Computed values

r2SCAN gives MnIr3 (space group Pm-3m) (remark: the crystal is unstable) a reaction energy for releasing solid Mn of 0.70 eV per Mn atom.